[DFT (r2SCAN)] Cd4OS3 (110) surface (Pmn2_1): surface energy per unit area = 0.46 J/m2
[DFT (r2SCAN)] Ti3Co2Cu2Sb4 (titanium cobalt copper antimonide) (P-4m2): computed bandgap energy = 0.41 eV
[derived from the Bethe-Salpeter equation (on r2SCAN's bands) and from G0W0 with the Bethe-Salpeter equation (from r2SCAN)] F2O6S2Se4 (C2/m): singlet–triplet splitting relative to the singlet energy = 42 %
[r2SCAN+D4] Bi2Po5 (10-17) surface (R-3m): surface energy per unit area = 0.28 J/m2